First-principles data

Formula; Space group; System; Method; Remark; Result
silicon(IV) oxide (SiO2); P3121; α-quartz phase, under uniaxial compressive stress along [0001]; RPBE; -; "compressive Cauchy stress at a compressive strain of 0.8% 0.71 GPa; compressive Cauchy stress at a compressive strain of 2% 1.74 GPa; compressive Cauchy stress at a compressive strain of 4% 3.52 GPa; compressive Cauchy stress at a compressive strain of 6% 5.32 GPa; compressive Cauchy stress at a compressive strain of 8% 7.12 GPa; compressive Cauchy stress at a compressive strain of 10% 8.81 GPa"
elemental ruthenium (Ru); P63/mmc; under uniaxial compression along [0001], all other stress components relaxed; RPBE; -; "compressive Cauchy stress at a compressive strain of 0.8% 4.29 GPa; compressive Cauchy stress at a compressive strain of 2% 11.1 GPa; compressive Cauchy stress at a compressive strain of 4% 23.3 GPa; compressive Cauchy stress at a compressive strain of 6% 35.7 GPa; compressive Cauchy stress at a compressive strain of 8% 47.0 GPa; compressive Cauchy stress at a compressive strain of 10% 57.0 GPa"
ruthenium monoaluminide (RuAl); Pm-3m; under uniaxial compression along [110], all other stress components relaxed; GGA-PBEsol; -; "compressive Cauchy stress at a compressive strain of 0.8% 2.44 GPa; compressive Cauchy stress at a compressive strain of 2% 6.23 GPa; compressive Cauchy stress at a compressive strain of 4% 12.8 GPa; compressive Cauchy stress at a compressive strain of 6% 19.7 GPa; compressive Cauchy stress at a compressive strain of 8% 26.2 GPa; compressive Cauchy stress at a compressive strain of 10% 31.5 GPa"
aluminium nitride (AlN); P63mc; wurtzite-type, compressed along [10-10] with transverse and shear stresses relaxed to zero; RPBE; -; "compressive Cauchy stress at a compressive strain of 0.8% 2.50 GPa; compressive Cauchy stress at a compressive strain of 2% 6.24 GPa; compressive Cauchy stress at a compressive strain of 4% 12.4 GPa; compressive Cauchy stress at a compressive strain of 6% 18.3 GPa; compressive Cauchy stress at a compressive strain of 8% 23.4 GPa; compressive Cauchy stress at a compressive strain of 10% 28.1 GPa"
carbon (C); Fd-3m; under uniaxial compression along [111], all other stress components relaxed; RPBE; -; "compressive Cauchy stress at a compressive strain of 0.8% 9.35 GPa; compressive Cauchy stress at a compressive strain of 2% 24.3 GPa; compressive Cauchy stress at a compressive strain of 4% 51.4 GPa; compressive Cauchy stress at a compressive strain of 6% 81.4 GPa; compressive Cauchy stress at a compressive strain of 8% 114.2 GPa; compressive Cauchy stress at a compressive strain of 10% 149.7 GPa"
aluminum(III) oxide (Al2O3); R-3c; corundum-type, under uniaxial compressive stress along [10-10]; r²SCAN; past the first instability in r2SCAN; "compressive Cauchy stress at a compressive strain of 20% 137.8 GPa; compressive Cauchy stress at a compressive strain of 22% 159.9 GPa; compressive Cauchy stress at a compressive strain of 24% 184.4 GPa; compressive Cauchy stress at a compressive strain of 25% 196.8 GPa; compressive Cauchy stress at a compressive strain of 25.5% 198.9 GPa"
Si3N4; P63/m; β-Si3N4-type structure, in compression along [0001], other stresses relaxed; RPBE; past the first instability in r2SCAN; "compressive Cauchy stress at a compressive strain of 12% 77.6 GPa; compressive Cauchy stress at a compressive strain of 14% 96.8 GPa; compressive Cauchy stress at a compressive strain of 16% 117.6 GPa; compressive Cauchy stress at a compressive strain of 18% 140.5 GPa; compressive Cauchy stress at a compressive strain of 20% 166.8 GPa; compressive Cauchy stress at a compressive strain of 22% 195.3 GPa"
iridium (Ir); Fm-3m; under uniaxial compression along [110], all other stress components relaxed; GGA-PBEsol; past the first instability in r2SCAN; "compressive Cauchy stress at a compressive strain of 19% 197.0 GPa; compressive Cauchy stress at a compressive strain of 20% 208.2 GPa; compressive Cauchy stress at a compressive strain of 21% 231.9 GPa; compressive Cauchy stress at a compressive strain of 22% 262.6 GPa"